First-principles data

formula & space group & theory & result \\
\hline
AuZn2 & Pnma, No. 62 & r2SCAN & ρλ product along the least favorable axis 12.6 ×10⁻¹⁶ Ω m² \\
YMg4Cu2 & P42/mnm, No. 136 & r2SCAN & ρλ product along the least favorable axis 13.6 ×10⁻¹⁶ Ω m² \\
Ba4PtAu & P4/mmm, No. 123 & r2SCAN & ρλ product along the least favorable axis 30.1 ×10⁻¹⁶ Ω m² \\
TiSnTe2 & R-3m, No. 166 & r2SCAN+rVV10 & ρλ product along the least favorable axis 83.3 ×10⁻¹⁶ Ω m² \\
Sr6In2Ga & Fmmm & r2SCAN & ρλ product along the least favorable axis 23.2 ×10⁻¹⁶ Ω m² \\
Zr4PtZn3 & Pmm2, No. 25 & r2SCAN & ρλ product along the least favorable axis 42.8 ×10⁻¹⁶ Ω m² \\
Y2Ni3RuGe4 & P-4m2, No. 115 & r2SCAN & ρλ product along the least favorable axis 64.4 ×10⁻¹⁶ Ω m² \\
Ag2Au8Al & C2/m, No. 12 & r2SCAN & ρλ product along the least favorable axis 13.7 ×10⁻¹⁶ Ω m² \\
CaTaGe3 & P63/mmc, No. 194 & r2SCAN & ρλ product along the least favorable axis 31.8 ×10⁻¹⁶ Ω m² \\
Sr2LaInO & P4/mmm, No. 123 & r2SCAN+rVV10 & ρλ product along the least favorable axis 312 ×10⁻¹⁶ Ω m² \\
Fe3Ni12Al & P4/mmm, No. 123 & r2SCAN & ρλ product along the least favorable axis 13.6 ×10⁻¹⁶ Ω m²; transport spin polarisation 65 % \\
ZnSc4Se2S & P2/m, No. 10 & r2SCAN & ρλ product along the least favorable axis 33.1 ×10⁻¹⁶ Ω m² \\
La2Ni2Al & Immm & r2SCAN & ρλ product along the least favorable axis 16.9 ×10⁻¹⁶ Ω m² \\
Ag5Ga2Al2 & C2/m, No. 12 & r2SCAN & ρλ product along the least favorable axis 15.4 ×10⁻¹⁶ Ω m² \\
La6Ge2SbSe3 & C2/m, No. 12 & r2SCAN+rVV10 & ρλ product along the least favorable axis 53.5 ×10⁻¹⁶ Ω m² \\
Ca2SnSbN & P4/mmm, No. 123 & r2SCAN & ρλ product along the least favorable axis 26.8 ×10⁻¹⁶ Ω m² \\
Pd2Pt3 & I4/mmm, No. 139 & r2SCAN & ρλ product along the least favorable axis 5.96 ×10⁻¹⁶ Ω m²; transport spin polarisation -4 % \\
Zr4C3As & P63/mmc, No. 194 & r2SCAN & ρλ product along the least favorable axis 74.0 ×10⁻¹⁶ Ω m² \\
Y2Pd & I4/mmm & r2SCAN & ρλ product along the least favorable axis 17.1 ×10⁻¹⁶ Ω m²; transport spin polarisation 2 % \\
CaAuIn3 & I4mm, No. 107 & r2SCAN & ρλ product along the least favorable axis 35.0 ×10⁻¹⁶ Ω m² \\
YNi2AsN & Cmcm, No. 63 & r2SCAN & ρλ product along the least favorable axis 17.1 ×10⁻¹⁶ Ω m² \\
YRh5Sn2 & Immm, No. 71 & r2SCAN & ρλ product along the least favorable axis 19.0 ×10⁻¹⁶ Ω m²; transport spin polarisation 11 % \\
FeCoRh4Ga2 & P4/mmm, No. 123 & r2SCAN & ρλ product along the least favorable axis 26.7 ×10⁻¹⁶ Ω m²; transport spin polarisation 91 % \\
WTcIr2 & Cmcm & r2SCAN & ρλ product along the least favorable axis 13.3 ×10⁻¹⁶ Ω m² \\
Pd2ZnIn2 & P-3m1 & r2SCAN & ρλ product along the least favorable axis 14.0 ×10⁻¹⁶ Ω m² \\
Hf2Zr3Rh3 & Immm, No. 71 & r2SCAN & ρλ product along the least favorable axis 24.0 ×10⁻¹⁶ Ω m² \\
CaBi2Cu2O4Se2 & I4/mmm & r2SCAN+rVV10 & ρλ product along the least favorable axis 74.7 ×10⁻¹⁶ Ω m² \\
ScNi3CuB & P6/mmm, No. 191 & r2SCAN & ρλ product along the least favorable axis 14.9 ×10⁻¹⁶ Ω m² \\
Nd5Tl3 & I4/mcm, No. 140 & r2SCAN & ρλ product along the least favorable axis 60.1 ×10⁻¹⁶ Ω m²; transport spin polarisation -20 % \\
Mn3CoNi12 & P4/mmm, No. 123 & r2SCAN & ρλ product along the least favorable axis 14.5 ×10⁻¹⁶ Ω m²; transport spin polarisation 70 % \\
Ag4Te3S8 & R-3m, No. 166 & r2SCAN & ρλ product along the least favorable axis 168 ×10⁻¹⁶ Ω m² \\
Y5AsS4 & Immm, No. 71 & r2SCAN & ρλ product along the least favorable axis 15.8 ×10⁻¹⁶ Ω m² \\